Calculated properties

Formula	Case	Functional	Remark	E_seg relative to a substitutional site in bulk NiAl (negative if bound) [eV]
NiAl (CsCl prototype), Σ5 (310)[001] symmetric tilt GB, S on Ni site	one Ni atom replaced by solute per 0.78 nm² of GB, 1.4 Å from the boundary plane	r2SCAN	not checked against measurements	-0.93